According to r2SCAN meta-GGA, K<sub>2</sub>U<sub>3</sub>O<sub>8</sub>(SeO<sub>3</sub>)<sub>2</sub> (P-1) has a mean atoms-in-molecules (AIM) charge on K of 0.89 e, a mean atoms-in-molecules (AIM) charge on U of 3.06 e, a mean atoms-in-molecules (AIM) charge on Se of 2.11 e and a mean atoms-in-molecules (AIM) charge on O of -1.08 e.

According to r2SCAN meta-GGA, Mo2O4(P2O7) (Pnma) has a mean atoms-in-molecules (AIM) charge on Mo of 2.86 e, a mean atoms-in-molecules (AIM) charge on P of 3.92 e and a mean atoms-in-molecules (AIM) charge on O of -1.23 e.

According to r2SCAN meta-GGA, Ba<sub>3</sub>Mg<sub>2</sub>Ag<sub>2</sub>Au<sub>4</sub> (P-3m1) has a mean atoms-in-molecules (AIM) charge on Ba of 1.31 e, a mean atoms-in-molecules (AIM) charge on Mg of 1.36 e, a mean atoms-in-molecules (AIM) charge on Ag of -0.39 e and a mean atoms-in-molecules (AIM) charge on Au of -1.47 e.

According to r2SCAN meta-GGA, rhombohedral AuCrS2 (R-3m) has a mean atoms-in-molecules (AIM) charge on Au of 0.18 e, a mean atoms-in-molecules (AIM) charge on Cr of 1.41 e and a mean atoms-in-molecules (AIM) charge on S of -0.80 e.